First-principles data

compound	symmetry	system	method	result
C<sub>3</sub>H<sub>12</sub>AlN	R3m	ε<sub>biax</sub> = +2.4% in the (11-20) plane	DD-r2SCANH	calculated smallest direct gap 9.073 eV
fcc gold	-	ε_[110] = +1.2%, uniaxial	WC	electronic DOS in a window of about ±0.2 eV centered on the Fermi energy 0.291 states/eV per atom; mean magnitude of the group velocity on the Fermi surface 13.24 10⁵ m/s